Calculated properties

We ran r²SCAN on r²SCAN+rVV10 geometries on intact adsorbed BrF3 on hydroxylated α-Al2O3(0001), with 15.3 bridging OH per nm² (coverage 0.73 per nm²) and found that its ΔE$_{vac}$ relative to the adsorbate-free surface is 1.00 eV.
When reacted CoCp(CO)2 (inserted into a surface Si-Si bond) on Si(100)-(2×1), with one F on each dimer atom (coverage 0.85 per nm²) is calculated with r²SCAN on r²SCAN+rVV10 geometries (remark: other products may be lower), the ΔE$_{vac}$ relative to the adsorbate-free surface is -1.08 eV.
When reacted AlMe3 (split into C2H6Al (on O) and CH3 (on Si)) on a-SiO$_2$ functionalized with OH at 4.1 groups/nm² (coverage = 0.69/nm2) is calculated with r²SCAN on r²SCAN+rVV10 geometries (remark: one small patch, and a learned potential made the glass; the surface is metastable, as it has a lower form; other products may be lower), the ΔE$_{vac}$ relative to the adsorbate-free surface is -0.27 eV.
We ran r²SCAN on r²SCAN+rVV10 geometries on intact adsorbed 1,2,4-triazole on hydroxylated monoclinic HfO2(-111), with 2.3 terminal OH and 2.3 bridging OH per nm² (coverage 0.76 per nm²) and found that its ΔE$_{vac}$ relative to the adsorbate-free surface is -0.09 eV.